Calculations on GeH4 adsorbed on dried amorphous SiO2, with strained, exposed Si and 1.4 free OH per nm² (coverage 0.69 per nm², intact) with r2SCAN+rVV10 (remark: this method missed its lab check; one small patch, and a learned potential made the glass; the surface is metastable, as it has a lower form) yield a binding energy to the surface (negative if bound) of -0.31 eV. With RPBE//r2SCAN+rVV10, we obtain for the reaction O-H* + O-Sn(NMe2)3* → (O)2Sn(NMe2)2* + HNMe2 (later ligand exchange; following O-H* + Sn(NMe2)4 → O-Sn(NMe2)3* + HNMe2; the grafted Sn is bonded to two O of the surface) on a-InGaZnO₄ surface, OH coverage 6.9 nm⁻² (surface cell area 1.16 nm²) (remark: r2SCAN+rVV10 missed its lab check on barriers; one patch of a glass that a learned potential made; other bonds change too) a backward barrier from the adsorbed products of 0.12 eV and an E_a,overall incl. desorption (largest energy increase from any state to a later one) of 1.06 eV. With RPBE//rev-vdW-DF2, we obtain for Ru(101̄1): RuO(acac)* -> RuO* + acac* (acac: acetylacetonate) (remark: DFT didn't follow the whole path) an activation barrier relative to the adsorbed reactant of 0.52 eV. Calculations on aniline adsorbed on amorphous HfO2 with 6.7 OH per nm² (1.19 nm² cell) with transition-state theory on ωB97M-V//r2SCAN+rVV10 (remark: not checked against measurements; one patch of a glass that a learned potential made) yield an activation energy for molecular desorption from the Arrhenius equation at 250 °C of 1.37 eV, a log10(k_des/s⁻¹) for molecular desorption at 150 °C of 1.9, a log10(k_des/s⁻¹) for molecular desorption at 250 °C of 5.1, a log10(k_des/s⁻¹) for molecular desorption at 350 °C of 7.2 and a log10(k_des/s⁻¹) for molecular desorption at 450 °C of 8.7. Calculations on a vacancy–hydrogen defect pair (V_Si–Hᵢ) in sinoite (disilicon dinitride oxide) (charge -2, spin 1/2, about C1 symmetry, nucleus: Si with 1 O at 1.62 Å and 3 N at 1.69 to 1.75 Å, 1.69 Å from the atom with the most spin) with r2SCAN on HSE06 geometries (remark: the isotropic part lacks core polarization) yield an isotropic part of the ²⁹Si hyperfine tensor of 35.5 MHz and an A_dip(²⁹Si) (A∥ = A_iso + 2A_dip) of -1.64 MHz. Calculations on a copper–vacancy defect pair (Cu_Mo–V_Mo) in body-centered cubic molybdenum (at the global minimum of its migration energy profile) with DFT-r2SCAN (remark: the same calculation in PBEsol missed its lab check) yield an algebraically smallest eigenvalue of P_ij, the elastic dipole tensor (positive if the crystal expands) of -15.3 eV, a middle principal value of the elastic dipole tensor P_ij (positive = expands the crystal) of -14.4 eV and a largest principal value of the elastic dipole tensor (positive for lattice expansion) of -14.4 eV. Calculations on the etch step (*Ge)2(*SiH)SiH + H(g) → (*Ge)2SiH2 + *SiH• (H• breaking the Si-Si dimer bond; Ge in place of two of the site's Si neighbours) on (2×1)-reconstructed Si(100) carrying one H on every dimer atom (surface unit cell of 1.18 nm²) with r2SCAN+rVV10 yield an equilibrium length of the newly formed Si-H bond in the optimized product structure of 1.49 Å.